With Meep, on r2SCAN+U with the gap of HSE06, we obtain for Fe15O16 (space group P1, triclinic) an extinction ratio of the wire-grid polariser at a wavelength of 248 nm of 15.8 dB and a wire-grid polarizer transmittance at 248 nm of 59 %.

With Meep, on r2SCAN, we obtain for Sr2Zn3Si (space group Fmmm) an extinction ratio of the wire-grid polariser at a wavelength of 248 nm of 18.6 dB and a wire-grid polarizer transmittance at 248 nm of 42 %.

With Meep, on r2SCAN+U with the gap of HSE06, we obtain for Ni2Te3O8 (space group C2/c) an extinction ratio of the wire-grid polariser at a wavelength of 248 nm of 10.8 dB and a wire-grid polarizer transmittance at 248 nm of 68 %.

Calculations on Ag3GeTe4 (space group Pm-3m, cubic) with Meep, on r2SCAN+rVV10 yield an extinction ratio of the wire-grid polariser at a wavelength of 248 nm of 20.2 dB and a wire-grid polarizer transmittance at 248 nm of 45 %.